r²SCAN gives ScSnO₂ (space group R3̄m) a resistivity times mean free path along worst axis of 567 ×10⁻¹⁶ Ω m². r2SCAN+rVV10 predicts that Ta2Te3 (space group C2/m) has a permittivity at 633 nm (ε1) of 9.4 and a permittivity at 633 nm (ε2) of 13.